{"formula": "cyclo[C(O)CCH2CHCCCH2CH2]_ads → cyclo[CCCH2CH2CCCH2CH]_ads + O_ads at the iridium (100) surface", "xc": "RPBE//rev-vdW-DF2", "remark": "not checked against measurements", "reaction energy at infinite separation of the adsorbed species [eV]": 0.02}
{"formula": "elementary step Al(C2H5)3F* → Al(C2H5)3* + F* at the Al/Ru-terminated (110) surface of RuAl", "xc": "optB88-vdW//rev-vdW-DF2", "remark": "this method puts whole depositions too far uphill; a bond is so stretched that an adsorbate may be little more than its pieces", "reaction energy at infinite separation of the adsorbed species [eV]": 0.18}
{"formula": "CH3CH2I* → C2H5* + I* on Rh(111) with 5.0 × 10¹⁴ I atoms/cm² present beforehand", "case": "cell cross-section 1.01 nm^2", "xc": "RPBE//rev-vdW-DF2", "remark": "not checked against measurements", "reaction energy at infinite separation of the adsorbed species [eV]": 0.15}
{"formula": "β-Si3N4(0001) with surface group densities of 6.0 nm⁻² for NH2 and 6.0 nm⁻² for NH", "case": "etch step (*N)2(*NH)SiH + HCl(g) → (*N)2(*NH)SiCl + H2(g) (HCl replacing H), supercell cross-section 1.50 nm²", "xc": "HSE06-D3(BJ)//r2SCAN+rVV10", "remark": "not checked against measurements", "ΔE (separated reactants → separated products) [eV]": -1.00, "energy change on forming the adsorbed products from the separated reactants [eV]": -1.08, "desorption energy E_des of the volatile product [eV]": 0.07}
{"formula": "N(CH3)2* → CH3NCH2* + H* on Al/Cu-terminated η2-CuAl(001) (axes b < c < a)", "xc": "RPBE//rev-vdW-DF2", "remark": "not checked against measurements", "reaction energy at infinite separation of the adsorbed species [eV]": 0.24}
{"formula": "pristine GaAs(110)", "case": "etch step (*As)2(*AsH)GaCl → the surface without it + GaCl(g) (GaCl leaving; once the site has reacted with 1 HCl), supercell cross-section 1.35 nm²", "xc": "HSE06-D3(BJ)//r2SCAN+rVV10", "remark": "not checked against measurements; it's only for a move to another site", "reaction energy to the pre-desorption adsorbed state [eV]": 1.82}
{"formula": "dimerized Si(100)-(2×1) with one terminal Si-H bond per dimer atom", "case": "etch step (*Si)2(*SiH)SiH + H(g) → (*Si)2SiH2 + *SiH (H• breaking the Si-Si dimer bond; doped with P; P in place of a subsurface Si, two bonds from the site), supercell cross-section 1.18 nm²", "xc": "rev-vdW-DF2//r2SCAN+rVV10", "remark": "not checked against measurements; a state is metallic, and so sensitive to the k-mesh; for very heavy doping, and the dopant's effect is uncertain by about 0.1 eV", "energy change on forming the product from the separated reactants [eV]": -2.01}
{"formula": "dissociation of SiFI* into SiF* and I* on the Si-terminated HfSi(210) surface (lattice parameters b < c < a)", "xc": "rev-vdW-DF2", "remark": "not checked against measurements", "reaction energy at infinite separation of the adsorbed species [eV]": -0.03}
{"formula": "(101) surface of α-cristobalite SiO2 with 4.9 Q³ silanols per nm²", "case": "reaction La-O-H* + Zr(NMe2)4 → La-O-Zr(NMe2)3* + HNMe2 (next cycle's ligand exchange; following O-H* + LaCp3 → O-La(C5H5)2* + CpH and then O-La(C5H5)2* + H2O → O-La(C5H5)(OH)* + CpH and then O-La(C5H5)(OH)* + H2O → O-La(OH)2* + CpH; the grafted La is bonded to two O and two OH of the surface), slab area 1.63 nm² per cell", "xc": "rev-vdW-DF2//r2SCAN+rVV10", "remark": "not checked against measurements; the starting surface has a lower form", "ΔE_rxn (separated reactants → separated products) [eV]": -1.73, "pre-desorption reaction energy E_rxn (vs. separated reactants) [eV]": -2.77, "E_des of the gas-phase product [eV]": 1.03}
{"formula": "Ge(100)-(2×1), with one I on each dimer atom", "case": "etch step (*Ge)2(*GeI)GeI + F2(g) → (*Ge)2GeIF + *GeIF (F2 breaking the Ge-Ge dimer bond), 1.28 nm² cell", "xc": "rev-vdW-DF2//r2SCAN+rVV10", "remark": "not checked against measurements", "energy change on forming the product from the separated reactants [eV]": -5.03, "ΔE_r for the best of the sites examined (separated reactants to product) [eV]": -5.11}
{"formula": "reaction ZrHBr3* + H* → ZrBr3* + H2* on Al-terminated D023-ZrAl3(110)", "xc": "optB88-vdW//rev-vdW-DF2", "remark": "this method puts whole depositions too far uphill", "reaction energy at infinite separation of the adsorbed species [eV]": 1.02}
{"formula": "clean In0.5Ga0.5As(110) surface", "case": "etch step (*As)2(*AsBr)GaBr → the surface without it + GaBr(g) (GaBr leaving; once the site has reacted with 1 Br2), 1.46 nm^2 surface supercell", "xc": "HSE06-D3(BJ)//r2SCAN+rVV10", "remark": "not checked against measurements; the alloy is an ordered stand-in", "reaction energy to the separated products [eV]": 3.25}
{"formula": "the reaction CH3N(CH)CH2* → CH3NCH2* + CH* on Al-terminated Ni2Al3(10-11)", "xc": "rev-vdW-DF2", "remark": "not checked against measurements", "reaction energy at infinite separation of the adsorbed species [eV]": -1.40}
{"formula": "elementary step *BOC(CH3)(CHC(CH3)(O)) → *acac + *B over Pt(111)", "case": "acac: acetylacetonate", "xc": "r2SCAN+rVV10//rev-vdW-DF2", "remark": "not checked against measurements", "reaction energy at infinite separation of the adsorbed species [eV]": 1.34}
{"formula": "the reaction TiCpCl3* + SiCl3* → TiCpCl2* + SiCl4* on Si/Ti-terminated C54-TiSi2(131) (axes a < b < c)", "xc": "rev-vdW-DF2", "remark": "this method puts whole depositions too far uphill", "reaction energy at infinite separation of the adsorbed species [eV]": 1.05}
{"formula": "reaction Ru(C2H5)Cp(CO)2* + O* → Ru(cyclo[CCHCHCHCH])(C2H5)(CO)2* + OH* on Ru(10-11)", "xc": "rev-vdW-DF2", "remark": "this method puts whole depositions too far uphill; a ligand is bound by another atom than usual; an adsorbate's ring lies on the surface, and has nearly left its metal", "reaction energy at infinite separation of the adsorbed species [eV]": -0.95}
{"formula": "reaction Al(C2H5)(acac)* → Al(acac)* + C2H5* on Al/Cu-terminated θ-CuAl2(101)", "case": "acac: acetylacetonate", "xc": "optB88-vdW//rev-vdW-DF2", "remark": "this method puts whole depositions too far uphill", "reaction energy at infinite separation of the adsorbed species [eV]": 0.83}
{"formula": "borophosphosilicate glass (Si28B6P4O75, B:P:Si = 3:2:14)", "case": "reaction B-O + HBr → B-Br + H-O of one molecule with one B-O bond, one representative 1.35 Å B–O bond in a 142° B–O–Si linkage, with 3 O ligands on the attacked B and 1 B and 1 Si on the leaving O", "xc": "r2SCAN on r2SCAN+rVV10 geometries", "remark": "the same calculation in r2SCAN+rVV10 missed its lab check on reaction energies; the glass is a bond-switching model", "energy change on reaction, starting from the free gas and the gas-free glass (negative when favoured) [eV]": 1.13}
{"formula": "elementary step Mo(CO)6* → Mo(CO)5* + CO* on the Mo/N termination of β-Mo2N(001)", "xc": "optB88-vdW//rev-vdW-DF2", "remark": "this method puts whole depositions too far uphill", "reaction energy at infinite separation of the adsorbed species [eV]": -1.38}
{"formula": "silicon-rich amorphous SiN:H network in which H makes up 13% of the atoms (Si52N56H16 cell)", "case": "reaction Si-H + HBr → Si-Br + H2 of one molecule with one Si-H bond, lowest located in a site search for this bond type", "xc": "r2SCAN+rVV10", "remark": "this method missed its lab check on reaction energies; the glass is a bond-switching model", "energy of reaction (referenced to the free gas and pristine glass, with the byproduct desorbed to the gas phase, negative when favorable) [eV]": -1.38}
{"formula": "hydroxylated rutile-SnO2(110) carrying 4.7 terminal OH nm⁻² and 4.7 bridging OH nm⁻²", "case": "reaction O-H* + O-Sn(OMe)3* → (O)2Sn(OMe)2* + MeOH (later ligand exchange; following O-H* + Sn(OMe)4 → O-Sn(OMe)3* + MeOH; the grafted Sn is bonded to one O and one OH of the surface), periodic surface cell, 1.29 nm²", "xc": "rev-vdW-DF2//r2SCAN+rVV10", "remark": "not checked against measurements; sensitive to the slab's thickness; the starting surface has a lower form", "reaction energy to the separated products [eV]": 0.89, "energy of reaction to the separated products, best of the sites examined [eV]": 0.84, "pre-desorption reaction energy (to adsorbed products) [eV]": 0.13, "desorption energy of the gas-phase product [eV]": 0.76}
{"formula": "reaction HfHCpCl* → HfH(Cp)* + Cl* on Hf/N-terminated HfN(100)", "xc": "r2SCAN+rVV10//rev-vdW-DF2", "remark": "this method puts whole depositions too far uphill", "reaction energy at infinite separation of the adsorbed species [eV]": 0.43}
{"formula": "the reaction CH3CH* → CH2CH* + H* on Si/Ti-terminated Ti5Si3(0001)", "xc": "rev-vdW-DF2", "remark": "not checked against measurements; the program warned about an electronic state", "reaction energy at infinite separation of the adsorbed species [eV]": -1.06}
{"formula": "amorphous Si2N2O with 1.7 × 10¹⁴ NH2/cm², 3.4 × 10¹⁴ OH/cm² and 3.4 × 10¹⁴ NH/cm²", "case": "etch step (*N)(*O)2Si(NH2) + HF(g) + NH3(g) → (*N)(*O)SiF(NH2) + *OH + NH3(g) (HF breaking the Si-O back bond, with NH3 as the proton's relay), reacting Si: initial d(Si-O) = 1.63, 1.64 Å, d(Si-N) = 1.71, 1.72 Å, 1.63 Å bond broken, 1.18 nm² supercell", "xc": "rev-vdW-DF2//r2SCAN+rVV10", "remark": "not checked against measurements; one patch of a glass that a learned potential made; one site of one small amorphous model; the surface is metastable, as it has a lower form", "ΔE_rxn (separated reactants → separated products, best site found) [eV]": -0.49}
{"formula": "Ta3N5 with an amorphous structure", "case": "reaction Ta-N + HBr → Ta-Br + H-N of one molecule with one Ta-N bond, one typical site with d(Ta–N) = 2.04 Å, CN(attacked Ta) = 5 N, CN(leaving N) = 4 Ta, ∠Ta–N–Ta = 97°, 98° and 140° to this bond", "xc": "r2SCAN on r2SCAN+rVV10 geometries", "remark": "the same calculation in r2SCAN+rVV10 missed its lab check on reaction energies; a learned potential made the glass; other bonds change too; the search is unsure in glasses with a metal; the molecule splits at another bond first; the attacked bond doesn't fully break", "energy change on reaction, starting from the free gas and the gas-free glass (negative when favoured) [eV]": 2.87}
{"formula": "reaction cyclo[C(CH2CH3)CH2CH2CHCH]* → EtCpH* + H* on Al-terminated NiAl(100)", "case": "EtCpH: 1-ethylcyclopentadiene", "xc": "optB88-vdW//rev-vdW-DF2", "remark": "not checked against measurements", "reaction energy at infinite separation of the adsorbed species [eV]": -0.52}
{"formula": "reaction CO* → C* + O* on Si-terminated Mo3Si(110) precovered with 3.0 CO per nm²", "case": "cell cross-section 1.35 nm^2", "xc": "rev-vdW-DF2", "remark": "not checked against measurements", "reaction energy at infinite separation of the adsorbed species [eV]": 0.53}
{"formula": "the reaction SiI2CH2CHCH2* → SiICH2CHCH2* + I* on Co/Si-terminated CoSi2(110)", "xc": "RPBE//rev-vdW-DF2", "remark": "not checked against measurements; the surface itself rearranges", "reaction energy at infinite separation of the adsorbed species [eV]": -0.19}
{"formula": "dissociation of adsorbed CH2CCHCCH to adsorbed CH2CCHCC and H on Sc/Si-terminated ScSi(010) (unit cell with c < a < b)", "xc": "optB88-vdW//rev-vdW-DF2", "remark": "not checked against measurements", "reaction energy at infinite separation of the adsorbed species [eV]": 0.40}
{"formula": "(100) surface of Si0.5Ge0.5 in the 2×1 reconstruction with one H at each end of every dimer", "case": "etch step (*Ge)(*Si)(*SiH)GeH + H2O2(g) → (*Ge)(*SiH)GeH(OH) + *Si(OH) (H2O2 breaking the Ge-Si back bond), reacting Ge (pre-reaction bonds Ge–H 1.54, Ge–Si 2.40/2.46, Ge–Ge 2.44 Å), 2.40 Å bond broken, 1.22 nm² slab cell", "xc": "rev-vdW-DF2//r2SCAN+rVV10", "remark": "not checked against measurements; one random arrangement of the alloy", "energy change on forming the product from the separated reactants [eV]": -3.40}
{"formula": "surface step H2O* + I* → HI* + OH* on an Mo(110) slab carrying 6.2 preadsorbed I atoms per nm²", "case": "cell cross-section 1.12 nm^2", "xc": "optB88-vdW//rev-vdW-DF2", "remark": "not checked against measurements", "reaction energy at infinite separation of the adsorbed species [eV]": 0.98}
{"formula": "elementary reaction SiH3Cl* → SiH2Cl* + H* on Si-terminated WSi2(112) (tetragonal phase) at a preadsorbed Si coverage of 9.6 nm⁻²", "case": "cell cross-section 1.24 nm^2", "xc": "optB88-vdW//rev-vdW-DF2", "remark": "not checked against measurements; the surface itself rearranges", "reaction energy at infinite separation of the adsorbed species [eV]": -0.47}